Calculated properties

HSE run on V_N defect in the interface region of Si2N2O on Si(001), 1.4 Å into the amorphous Si2N2O from interface 1, at a site bonded to 3 Si (remark: one site in one model; one charge is only metastable; this method missed its lab check; includes rebonding) finished: configuration-coordinate difference ΔQ between the +1 and 0 charge states = 5.1 amu^½ Å